Q: What does r²SCAN give for Ir<sub>2</sub>Rh (space group P4/mmm, No. 123)?
A: The bare intraband plasma frequency ħω_p is 9.42 eV, the minimum Drude plasma frequency over polarization directions is 8.87 eV, the localized surface plasmon resonance quality factor −ε<sub>1</sub>/ε<sub>2</sub> at 633 nm is 0.71, the total solar absorptance of an opaque surface is 19 %, the T<sub>vis</sub> of a 10 nm film is 8 % and the hyperbolic bandwidth is 0.00 eV.

Q: What does r²SCAN give for Cu<sub>3</sub>Sc<sub>2</sub>Y (space group P4/mmm, No. 123)?
A: The bare intraband plasma frequency ħω_p is 4.93 eV, the minimum Drude plasma frequency over polarization directions is 4.05 eV, the ħω of the lowest plasmon is 12.52 eV, the localized surface plasmon resonance quality factor −ε<sub>1</sub>/ε<sub>2</sub> at 633 nm is 0.33, the total solar absorptance of an opaque surface is 39 % and the T<sub>vis</sub> of a 10 nm film is 48 %.

Task: estimate the r2SCAN+rVV10 result for TeSe (space group Cmcm, No. 63).
Answer: bare intraband plasma frequency ħω_p 9.10 eV, minimum Drude plasma frequency over polarization directions 8.05 eV, ħω of the lowest plasmon 6.03 eV, localized surface plasmon resonance quality factor −ε<sub>1</sub>/ε<sub>2</sub> at 633 nm 4.5, total solar absorptance of an opaque surface 7 % and T<sub>vis</sub> of a 10 nm film 22 %

Task: estimate the r²SCAN result for PtRhTa<sub>2</sub> (space group I4/mmm, No. 139).
Answer: bare intraband plasma frequency ħω_p 6.94 eV, minimum Drude plasma frequency over polarization directions 6.84 eV, ħω of the lowest plasmon 14.07 eV, total solar absorptance of an opaque surface 37 %, T<sub>vis</sub> of a 10 nm film 14 % and hyperbolic bandwidth 0.00 eV

Q: What does r²SCAN give for SrCaLa2Pt (space group P4/mmm)?
A: The bare intraband plasma frequency ħω_p is 2.88 eV, the minimum Drude plasma frequency over polarization directions is 2.50 eV, the ħω of the lowest plasmon is 10.13 eV, the localized surface plasmon resonance quality factor −ε<sub>1</sub>/ε<sub>2</sub> at 633 nm is 0.50, the total solar absorptance of an opaque surface is 43 % and the T<sub>vis</sub> of a 10 nm film is 41 %.

Q: What does r²SCAN give for Al<sub>4</sub>AuPd<sub>3</sub> (space group R3, No. 146)?
A: The bare intraband plasma frequency ħω_p is 4.84 eV, the minimum Drude plasma frequency over polarization directions is 4.72 eV, the ħω of the lowest plasmon is 18.04 eV, the total solar absorptance of an opaque surface is 44 %, the T<sub>vis</sub> of a 10 nm film is 25 % and the hyperbolic bandwidth is 0.00 eV.

Task: estimate the r²SCAN result for MoWLa<sub>2</sub>C<sub>3</sub> (space group Cm, No. 8).
Answer: bare intraband plasma frequency ħω_p 2.94 eV, minimum Drude plasma frequency over polarization directions 2.36 eV, ħω of the lowest plasmon 15.15 eV, localized surface plasmon resonance quality factor −ε<sub>1</sub>/ε<sub>2</sub> at 633 nm 0.04, total solar absorptance of an opaque surface 48 % and T<sub>vis</sub> of a 10 nm film 34 %

Q: What does r²SCAN give for AlInPd<sub>2</sub> (space group P2<sub>1</sub>, No. 4)?
A: The bare intraband plasma frequency ħω_p is 4.76 eV, the minimum Drude plasma frequency over polarization directions is 4.65 eV, the ħω of the lowest plasmon is 12.81 eV, the localized surface plasmon resonance quality factor −ε<sub>1</sub>/ε<sub>2</sub> at 633 nm is 0.11, the total solar absorptance of an opaque surface is 40 % and the T<sub>vis</sub> of a 10 nm film is 25 %.

Q: What does r²SCAN give for Au<sub>4</sub>La<sub>3</sub>Ge<sub>4</sub> (space group Immm, No. 71)?
A: The bare intraband plasma frequency ħω_p is 2.92 eV, the minimum Drude plasma frequency over polarization directions is 2.10 eV, the ħω of the lowest plasmon is 12.85 eV, the total solar absorptance of an opaque surface is 49 %, the T<sub>vis</sub> of a 10 nm film is 28 % and the hyperbolic bandwidth is 0.00 eV.

Task: estimate the r2SCAN+rVV10 result for Sr4NTe2 (space group I4/mmm).
Answer: bare intraband plasma frequency ħω_p 2.56 eV, minimum Drude plasma frequency over polarization directions 1.41 eV, ħω of the lowest plasmon 1.65 eV, width Δ(ħω) of the transparency band above the plasmon 0.00 eV, total solar absorptance of an opaque surface 70 % and T<sub>vis</sub> of a 10 nm film 87 %

Task: estimate the r²SCAN result for Ru<sub>3</sub>Zr<sub>2</sub>Hf (space group P4/mmm, No. 123).
Answer: bare intraband plasma frequency ħω_p 4.52 eV, minimum Drude plasma frequency over polarization directions 4.37 eV, ħω of the lowest plasmon 12.47 eV, total solar absorptance of an opaque surface 46 %, T<sub>vis</sub> of a 10 nm film 22 % and hyperbolic bandwidth 0.00 eV

Q: What does r²SCAN give for Ga<sub>2</sub>Co<sub>2</sub>La (space group I4/mmm, No. 139)?
A: The bare intraband plasma frequency ħω_p is 2.79 eV, the minimum Drude plasma frequency over polarization directions is 2.53 eV, the ħω of the lowest plasmon is 13.84 eV, the localized surface plasmon resonance quality factor −ε<sub>1</sub>/ε<sub>2</sub> at 633 nm is 0.44, the total solar absorptance of an opaque surface is 44 % and the T<sub>vis</sub> of a 10 nm film is 31 %.